When the (010) surface of In4GaTe5 (space group Immm) (6.1 Å film) is calculated with HSE12s, the E_vac − EF is 4.43 eV.

When a (0001) slab of ZnLi2Si (space group No. 194) (16.3 Å slab) is calculated with DFT-PBEsol (remark: doubtful), the E_vac − EF is 2.31 eV.